adsorbed tungsten cluster of 4 atoms on clean monoclinic ZrO₂(1̄11), unreacted on the surface by rev-vdW-DF2 (remark: the same calculation in r2SCAN+rVV10 missed its lab check) => energy of the heaped or upright form less the flat-lying form 0.07 eV
H₃PO₄-mediated Zr–O bond scission in the ZrO₂ model cluster Zr(OH)₃-OZr(OH)₃ in water, 4 additional explicit water molecules, 1 M etchant, pathway in which the metal first binds the incoming group by r2SCAN-D4/SMD//B3LYP-D4 (remark: this method missed its lab check; includes the metal's uptake of water; the metal may hold too few waters; forms with a further bridge, which can be much lower, were left out) => Gibbs energy of the reactant complex relative to the separated reactants (25 °C) -116.3 kJ/mol, Gibbs energy of the first transition state relative to the separated reactants (Zr-O forms, 25 °C) -87.1 kJ/mol, Gibbs energy of the first intermediate relative to the separated reactants (with the bond whole and a new group other than water on the metal, 25 °C) -125.1 kJ/mol, Gibbs energy of the second intermediate relative to the separated reactants (with the bond whole and a new group other than water on the metal, 25 °C) -101.4 kJ/mol, Gibbs energy of the third transition state relative to the separated reactants (Zr-O breaks, 25 °C) -75.6 kJ/mol, Gibbs energy of the product complex relative to the separated reactants (25 °C) -107.5 kJ/mol
unmodified gold (111), ordered monolayer of the amine C18H39N (R-NH2 → RNH2*, R = octadecyl), packing density 5.49 molecules/nm², 2 per supercell by optB88-vdW on rev-vdW-DF2 geometries (remark: not checked against measurements; without the herringbone reconstruction; not every molecule is bonded to the surface) => reaction energy per molecule (from the uncoated surface and the gas, negative if favourable) -2.72 eV
hydroxylated bixbyite Y₂O₃(111) surface with 3.1 bridging OH groups per nm², In atom (in C2H6In; bonded to 2 C, and to 2 O of the surface) of the adsorbed product of the step O-H* + InMe3 → O-InMe2* + CH4, coverage 0.52 × 10¹⁴ cm⁻² by HSE06 ΔSCF on r2SCAN+rVV10 geometries (remark: its lab check passed, but had no case like this; its calibration, in a metal, may not carry over; the product may have lower forms) => core-level In 3d5/2 binding energy (from the vacuum level of the adsorbate-free surface, calibrated to one measured line) 448.41 eV
Cl-modified W(110) (3.5 Cl nm⁻² added to the bare surface), recoil ejection of WCl from the surface, whole WCl group kicked away from the surface along its normal, ligands shared with neighbours included, 10 W-W and 2 Cl-W surface bonds, W 1.91 Å below the topmost atom, 0.85 nm² slab cell at 0 K, single trajectory, 12.74 eV recoil by r2SCAN molecular dynamics => kinetic energy of the WCl along the normal (at 159.84 fs) 1.72 eV, kinetic energy of the WCl along the normal (at 208.24 fs) 1.07 eV, kinetic energy of the WCl along the normal (at 261.83 fs) 0.81 eV
F on O's site in amorphous Ga-Zn oxide (Ga:Zn = 5:1), at an O site originally bonded to Ga at 1.85 Å, Ga at 1.85 Å, Ga at 1.89 Å by HSE06 (relaxed in HSE06) (remark: a learned potential made the glass; not checked against measurements; one site in one model; one of its charges may have a lower form; the ion has left its site, so it's more like an interstitial near a neutral vacancy; it settled at another place or with other bonds) => transition level below conduction band (+1/-1) 0.16 eV
CoCp2 adsorbed on bare Pd(111), molecularly adsorbed at 0.95 per nm² by rev-vdW-DF2 (remark: the same calculation in r2SCAN+rVV10 missed its lab check; partly dissociated, with a bond stretched by over 18%) => adsorption energy (negative if bound) -1.87 eV
Si–C bond cleavage in the SiC or SiCO cluster model SiF₃-CH₂CH₂SiH₃ by OH⁻ in aqueous solution, 3 extra explicit H2O, [etchant] = 1 M, associative pathway by ωB97M-V/SMD//B3LYP-D4 (remark: this method missed its lab check) => electronic energy of the reactant complex relative to the separated reactants -23.6 kJ/mol, electronic energy of the intermediate relative to the separated reactants (adduct) -125.4 kJ/mol, electronic energy of the second transition state relative to the separated reactants (Si-O forms, Si-C breaks and H transfer) 18.5 kJ/mol, electronic energy of the product complex relative to the separated reactants -233.1 kJ/mol
reaction TiBr4* → TiBr3* + Br* on Al-terminated γ-TiAl(110) precovered with 8.8 CH3 per nm², simulation cell of 1.37 nm² in the surface plane by r2SCAN+rVV10//rev-vdW-DF2 (remark: the same calculation in rev-vdW-DF2 missed its lab check on clean surfaces' barriers; the surface itself rearranges; counts from the reactant's rearranged layer; the top may be too high, as its layer is in a higher form than the reactant's; the search may have missed a lower arrangement of the layer; may include a further rebuilding of the surface; the layer is metastable; only an estimate, as no saddle converged; the slab's lower magnetic state isn't used; it binds differently on the clean surface) => energy of the transition state less that on the clean surface, both relative to the gas 2.30 eV
decomposition of surface-bound RuOF₄ to surface-bound RuOF₃ and F on Ru(0001) with 23.6 coadsorbed B atoms per nm², simulation cell of 1.02 nm² in the surface plane by optB88-vdW//rev-vdW-DF2 (remark: the same calculation in rev-vdW-DF2 missed its lab check on clean surfaces' barriers; the layer has a lower arrangement that the search missed; the search may have missed a lower arrangement of the layer) => energy of the transition state relative to the gas-phase reactant -4.67 eV
OH-terminated amorphous Ta₂O₅ (4.7 OH/nm²), reaction O-H* + AlCl3 → O-AlCl2* + HCl (first ligand exchange), 1.27 nm² slab cell by ωB97M-V//r2SCAN+rVV10 (remark: not checked against measurements; one patch of a glass that a learned potential made; other bonds change too) => adsorption energy before reaction (negative if bound) -2.92 eV
V_O+NH near the interface of amorphous HfO₂ on amorphous SiO₂, at a depth of 1.2 Å in amorphous HfO₂ from interface 1 by TASK (remark: one site in one model; a metastable level in HSE06; the passivant doesn't stay bonded at the defect; includes a wider rearrangement of the stack; the same calculation in HSE06 missed its lab check) => transition level above valence band of amorphous HfO2 (+3/+2) 1.60 eV
SiO₂(101) (α-cristobalite, 4.9 single silanols/nm²), band of the Si-O stretch of OH bonded to Si (mixed with the bend of OH bonded to Si; motion of the slab's own bonds; 8 modes per cell) at the reacting site before the step O-H* + HfI4 → O-HfI3* + HI, lateral cell size 1.6 nm² by GGA-PBEsol => mean length of the stretching bonds 1.641 Å
the reaction Ir(EtCp)(chd)* + O* → Ir(cyclo[C(CH2CH2)CHCHCHCH])(chd)* + OH* on Ir(100), chd: 1,3-cyclohexadiene by r2SCAN+rVV10//rev-vdW-DF2 (remark: this method puts whole depositions too far uphill; an adsorbed state has a lower form, perhaps behind a barrier; an adsorbate's ring lies on the surface, and has nearly left its metal) => reaction energy (each species adsorbed separately) -4.70 eV
monoclinic hafnium oxide, substitutional S impurity at the O site neighboring a substitutional S impurity at the O site, charge 0, on the O site with 3 Hf at 2.04 to 2.14 Å, atom: S with 6 Hf at 2.42 to 3.24 Å, 7 O at 2.64 to 2.92 Å and 1 S at 2.92 Å, part of the defect by r²SCAN => Bader charge of S (ground state) -1.11 e
hydroxylated α-Al2O3(0001), with 15.3 bridging OH per nm², band of the O-H stretch of hydrogen-bonded OH bonded to two Al (the highest in wavenumber of 4 such; one mode per cell) at the reacting site after the step O-H* + (O)2HfCl2* → (O)3HfCl* + HCl (earlier: HfCl4 binds at O-H and loses Cl as HCl, then the grafted group loses Cl as HCl to another O-H), 1.4 nm² cell by r2SCAN+rVV10 (remark: such values missed their lab check in r2SCAN+rVV10; the product may have lower forms) => harmonic wavenumber 3834 cm-1, harmonic wavenumber with D in place of H 2792 cm-1